AgAl2CuSe4 (I-42m); HSE; calculated band gap 1.8 eV
Ag4AlTi (Cmmm); PBEsol+DMFT; calculated band gap 0.0 eV